Crystal & System & Method & Remark & Result \\
\hline
amorphous In-Ga mixed oxide with a molar In-to-Ga ratio of 1:1 & Ga atom (bonded to 5 O; 3.81 Å from the defect) at an O vacancy (charge 0; the missing O was bonded to 3 Ga; nearest metals Ga at 1.4 Å, Ga at 1.9 Å, Ga at 2.3 Å, In at 3.4 Å and Ga at 3.7 Å) & DFT (r2SCAN) & such values missed their lab check; a learned potential made the glass & quadrupole coupling C_Q of ⁷¹Ga 9.1 MHz; field-gradient asymmetry η 0.43 \\
a-Ga2O3 & Ga atom (bonded to 5 O; 2.58 Å from the defect) at interstitial H (charge -1; as H on metal; nearest metals Ga at 1.5 Å, Ga at 2.6 Å, Ga at 2.6 Å, Ga at 2.7 Å and Ga at 3.4 Å) & HSE06 on r2SCAN geometries & such values missed their lab check; a learned potential made the glass; usually not the lowest form at this charge & quadrupole coupling C_Q of ⁷¹Ga 19.3 MHz \\
amorphous InGaZnO_x (In/Ga/Zn molar ratio 3/2/1) & Ga atom (bonded to 4 O; 3.33 Å from the defect) at an O vacancy (charge 0; the missing O was bonded to 1 In and 2 Ga; nearest metals Ga at 1.5 Å, Ga at 1.7 Å, In at 2.7 Å, Ga at 3.3 Å and Zn at 3.6 Å) & HSE06 on r2SCAN geometries & such values missed their lab check; a learned potential made the glass & quadrupole coupling C_Q of ⁷¹Ga -9.9 MHz \\
amorphous Ga-Zn mixed oxide with a molar Ga-to-Zn ratio of 5:1 & Ga atom (bonded to 5 O; 3.93 Å from the defect) at an O vacancy (charge +2; the missing O was bonded to 2 Ga and 1 Zn; nearest metals Ga at 2.0 Å, Ga at 2.1 Å, Zn at 2.5 Å, Ga at 3.6 Å and Zn at 3.7 Å) & HSE06 on r2SCAN geometries & such values missed their lab check; a learned potential made the glass & quadrupole coupling C_Q of ⁷¹Ga 14.2 MHz \\
amorphous InGaZnO_x (In/Ga/Zn molar ratio 1/1/2) & Ga atom (bonded to 4 O; 3.00 Å from the defect) at interstitial H (charge +1; as a hydroxyl; nearest metals Zn at 2.4 Å, In at 2.6 Å, In at 2.7 Å, Zn at 2.9 Å and Zn at 3.0 Å) & DFT (r2SCAN) & such values missed their lab check; a learned potential made the glass & quadrupole coupling C_Q of ⁷¹Ga -16.3 MHz; field-gradient asymmetry η 0.77 \\
amorphous In-Ga-Zn oxide (In:Ga:Zn = 1:4:1) & Ga atom (bonded to 4 O; 3.33 Å from the defect) at an O vacancy holding two H (charge 0; as two H on metals; the missing O was bonded to 3 Ga and 1 Zn; nearest metals Ga at 1.7 Å, Ga at 2.0 Å, Ga at 2.4 Å, Zn at 2.7 Å and Ga at 3.5 Å) & DFT (r2SCAN) & such values missed their lab check; a learned potential made the glass & quadrupole coupling C_Q of ⁷¹Ga 10.9 MHz; field-gradient asymmetry η 0.65 \\
InGaZnO4 (amorphous, low density, 5.53 g/cm³) & Ga atom (with a share of the trapped electrons; neighbours O at 1.87, 1.87 and 2.04 Å; nearest metal Zn at 2.40 Å; 1.45 Å from the defect) at an O vacancy with one H 2.7 Å away (charge -1; as H on metal; the missing O was bonded to 1 Ga and 2 Zn; the metals nearest to the vacant site are Ga at 1.4 Å, Zn at 1.8 Å, Ga at 2.9 Å, Zn at 3.4 Å and Ga at 3.7 Å) & HSE06 on r2SCAN geometries & such values missed their lab check; a learned potential made the glass; metals trap two of the electrons, and in HSE06 such forms are almost never as stable as charge +1 & quadrupole coupling C_Q of ⁷¹Ga -31.1 MHz; field-gradient asymmetry η 0.79 \\
amorphous Ga-Zn oxide (Ga:Zn = 1:1) & Ga atom (bonded to 4 O; 3.69 Å from the defect) at an O vacancy holding one H (charge +1; as H on metal; the missing O was bonded to 2 Ga and 1 Zn; nearest metals Ga at 1.8 Å, Zn at 2.0 Å, Ga at 2.8 Å, Ga at 3.5 Å and Ga at 3.6 Å) & LAK on r2SCAN geometries & such values missed their lab check; a learned potential made the glass; the sign means little, as η is near 1 & quadrupole coupling C_Q of ⁷¹Ga -9.9 MHz \\
amorphous In-Ga mixed oxide with a molar In-to-Ga ratio of 1:5 & Ga atom (bonded to 5 O; to 4 O without the defect; 2.35 Å from the defect) at an O vacancy (charge +2; the missing O was bonded to 3 Ga; nearest metals Ga at 1.6 Å, Ga at 2.4 Å, Ga at 3.1 Å, In at 3.3 Å and Ga at 3.6 Å) & HSE06 on r2SCAN geometries & such values missed their lab check; a learned potential made the glass; includes a lasting rearrangement of the glass & quadrupole coupling C_Q of ⁷¹Ga -21.4 MHz \\
amorphous InGaZnO_x (In/Ga/Zn molar ratio 2/1/3) & Ga atom (bonded to 4 O; 3.62 Å from the defect) at an O vacancy holding one H (charge +1; as H on metal; the missing O was bonded to 1 In, 1 Ga and 2 Zn; nearest metals Zn at 1.8 Å, Zn at 1.9 Å, In at 2.2 Å, Ga at 2.3 Å and Zn at 3.4 Å) & HSE06 on r2SCAN geometries & such values missed their lab check; a learned potential made the glass & quadrupole coupling C_Q of ⁷¹Ga 15.3 MHz \\
amorphous In-Ga mixed oxide with a molar In-to-Ga ratio of 1:2 & Ga atom (bonded to 4 O; 3.71 Å from the defect) at an O vacancy (charge 0; the missing O was bonded to 2 In and 1 Ga; nearest metals Ga at 1.5 Å, In at 1.8 Å, In at 2.3 Å, Ga at 3.4 Å and Ga at 3.4 Å) & LAK on r2SCAN geometries & such values missed their lab check; a learned potential made the glass & quadrupole coupling C_Q of ⁷¹Ga 22.3 MHz \\
amorphous In-Ga-Zn oxide (In:Ga:Zn = 3:1:1) & Ga atom (bonded to 4 O at 1.85 to 1.86 Å), defect-free, quenched sample 7 & HSE06 on r2SCAN geometries & such values missed their lab check; a learned potential made the glass & quadrupole coupling C_Q of ⁷¹Ga -14.3 MHz \\
amorphous Ga-Zn mixed oxide with a molar Ga-to-Zn ratio of 1:5 & Ga atom (bonded to 4 O; 3.62 Å from the defect) at an O vacancy holding one H (charge +1; as H on metal; the missing O was bonded to 2 Ga and 1 Zn; nearest metals Ga at 1.9 Å, Ga at 2.0 Å, Zn at 2.6 Å, Zn at 3.0 Å and Zn at 3.4 Å) & LAK on r2SCAN geometries & such values missed their lab check; a learned potential made the glass & quadrupole coupling C_Q of ⁷¹Ga -15.6 MHz \\
amorphous InGaZnO_x (In/Ga/Zn molar ratio 1/2/1) & Ga atom (bonded to 4 O at 1.82 to 1.91 Å), defect-free, quenched sample 8 & DFT (r2SCAN) & such values missed their lab check; a learned potential made the glass; the sign means little, as η is near 1 & quadrupole coupling C_Q of ⁷¹Ga -9.9 MHz; field-gradient asymmetry η 0.92 \\
amorphous In-Ga mixed oxide with a molar In-to-Ga ratio of 2:1 & Ga atom (bonded to 6 O; 2.55 Å from the defect) at interstitial H (charge -1; as a hydroxyl; nearest metals Ga at 2.6 Å, In at 2.7 Å, In at 2.7 Å, In at 2.8 Å and Ga at 3.0 Å) & DFT (r2SCAN) & such values missed their lab check; a learned potential made the glass; it may ionize in a larger cell; metals trap two of the electrons, and in HSE06 such forms are almost never as stable as charge +1; the sign means little, as η is near 1 & quadrupole coupling C_Q of ⁷¹Ga 20.0 MHz; field-gradient asymmetry η 0.91 \\
amorphous In-Ga oxide (In:Ga = 3:1) & Ga atom (bonded to 5 O at 1.86 to 2.00 Å), defect-free, quenched sample 7 & HSE06 on r2SCAN geometries & such values missed their lab check; a learned potential made the glass & quadrupole coupling C_Q of ⁷¹Ga 20.2 MHz \\
amorphous InGaZnO_x (In/Ga/Zn molar ratio 2/3/1) & Ga atom (bonded to 4 O; 3.51 Å from the defect) at an O vacancy holding one H (charge -1; as H on metal; the missing O was bonded to 2 In and 2 Ga; nearest metals Ga at 1.8 Å, In at 2.4 Å, Ga at 2.5 Å, In at 3.1 Å and In at 3.3 Å) & HSE06 on r2SCAN geometries & such values missed their lab check; a learned potential made the glass; it may ionize in a larger cell; metals trap two of the electrons, and in HSE06 such forms are almost never as stable as charge +1 & quadrupole coupling C_Q of ⁷¹Ga -23.3 MHz \\
amorphous InGaZnO_x (In/Ga/Zn molar ratio 1/3/2) & Ga atom (bonded to 4 O; to 5 O without the defect; 2.30 Å from the defect) at an O vacancy (charge 0; the missing O was bonded to 2 Ga and 2 Zn; nearest metals Zn at 1.5 Å, Ga at 1.5 Å, Zn at 2.3 Å, Ga at 2.3 Å and Ga at 3.5 Å) & DFT (r2SCAN) & such values missed their lab check; a learned potential made the glass & quadrupole coupling C_Q of ⁷¹Ga 21.3 MHz; field-gradient asymmetry η 0.27 \\
amorphous InGaZnO_x (In/Ga/Zn molar ratio 4/2/3) & Ga atom (bonded to 5 O; 3.71 Å from the defect) at an O vacancy holding one H (charge -1; as H on metal; the missing O was bonded to 2 In and 2 Zn; nearest metals In at 1.7 Å, In at 2.1 Å, Zn at 2.3 Å, Zn at 2.3 Å and In at 3.2 Å) & DFT (r2SCAN) & such values missed their lab check; a learned potential made the glass; metals trap two of the electrons, and in HSE06 such forms are almost never as stable as charge +1 & quadrupole coupling C_Q of ⁷¹Ga 16.6 MHz; field-gradient asymmetry η 0.55 \\
amorphous InGaZnO_x (In/Ga/Zn molar ratio 1/3/6) & Ga atom (bonded to 4 O; 3.96 Å from the defect) at an O vacancy with one H 4.2 Å away (charge -1; as H on metal; the missing O was bonded to 1 Ga and 3 Zn; the metals nearest to the vacant site are Zn at 1.4 Å, Zn at 1.4 Å, Zn at 1.6 Å, Zn at 3.4 Å and Zn at 3.4 Å) & HSE06 on r2SCAN geometries & such values missed their lab check; a learned potential made the glass; metals trap two of the electrons, and in HSE06 such forms are almost never as stable as charge +1 & quadrupole coupling C_Q of ⁷¹Ga -21.9 MHz \\
amorphous Ga-Zn mixed oxide with a molar Ga-to-Zn ratio of 2:1 & Ga atom (bonded to 4 O at 1.81 to 1.85 Å), defect-free, quenched sample 5 & HSE06 on r2SCAN geometries & such values missed their lab check; a learned potential made the glass & quadrupole coupling C_Q of ⁷¹Ga 6.5 MHz \\
amorphous Ga-Zn mixed oxide with a molar Ga-to-Zn ratio of 1:2 & Ga atom (with a share of the trapped electrons; neighbours O at 1.93, 1.96 and 2.01 Å; nearest metal Zn at 2.57 Å; 1.7 Å from the defect) at an O vacancy holding one H (charge -1; as H on metal; the missing O was bonded to 1 Ga and 3 Zn; nearest metals Zn at 1.3 Å, Ga at 1.7 Å, Zn at 2.0 Å, Zn at 2.1 Å and Zn at 3.2 Å) & HSE06 on r2SCAN geometries & such values missed their lab check; a learned potential made the glass; it may ionize in a larger cell; metals trap two of the electrons, and in HSE06 such forms are almost never as stable as charge +1 & quadrupole coupling C_Q of ⁷¹Ga -29.6 MHz; field-gradient asymmetry η 0.40 \\